First-principles data

crystal & system & functional & result \\
\hline
gas-phase ligand exchange Si(CH3)3(N(CH3)2) + Al(CH3)3 → Si(CH3)4 + Al(N(CH3)2)(CH3)2 & - & ωB97X-D3(BJ) & d(Si-N) for the reacting bond of reactant 1 1.74 Å; MBO(Si–N) for the reacting bond in the first reactant 1.07; Hirshfeld stockholder charge of the first reactant's silicon atom 0.41 e; second reactant's reacting Al–C bond length 1.96 Å; Al-C Mayer BO (reacting bond, reactant 2) 1.05; Al Hirshfeld charge (reactant 2) 0.59 e \\
the second transition state in the aqueous cleavage of the Si-N bond of Si(NHSiH3)2(OH)-NHSiH3 (a cluster model of silicon nitride) by HF with H3PO4 & 3 further explicit waters, etchant at 1 mol/L, its parts already together, associative path; at this point: H transfer & B3LYP-D4/C-PCM & Si–N_LG distance (LG: leaving group) 1.805 Å; imaginary frequency magnitude 750 1/cm \\